| formula | symmetry | case | experiment | method | result |
|---|---|---|---|---|---|
| trigonal As1 Be2 I1 | P3m1 | - | - | PBE+D3(BJ) | formation energy from the elements -0.14 eV per atom |
| tetragonal Al2 Bi1 O6 Sc1 | I-42m | - | - | GGA-PBEsol | directional harmonic mean hole mass ⟨1/m_h*⟩⁻¹ 1.017 m0 |
| orthorhombic O6 Pb2 Ti1 Zr1 | Pmm2 | (001) biaxial strain, ε = +0.5% | - | GGA-PBEsol | calculated minimum direct band gap 2.313 eV |
| AuInSe2 | P-4m2 | - | - | MACE-MPA-0+D3(BJ) (machine-learned potential) | mean atomic volume 27.6 Å^3/atom |
| alpha-quartz SiO2 | P3221 | - | electronic permittivity 2.4 (α-quartz), refractive index 1.553 (quartz, at 589.3 nm, 293 K), size of the birefringence 0.009 (quartz, amethyst quartz) | LDA | lowest zone-center optical phonon frequency (negative if imaginary) 127.4 1/cm; direction-averaged optical dielectric constant 2.529; directionally averaged long-wavelength refractive index 1.590; birefringence (n_e − n_o) 0.010 |
| Ga3AlO6 | R3 | - | - | r²SCAN | effective mass of electrons 0.30 m0 |
| ScAlN2 | P3m1 | - | - | GGA-PBEsol | formation energy from the elements -1.57 eV per atom |
| monoclinic Ni1 Pd1 Si4 Ti2 | Pm | at p = 1.5 GPa | - | r²SCAN | D(E) averaged from about 0.2 eV below to about 0.2 eV above E_F 0.385 states/eV per atom |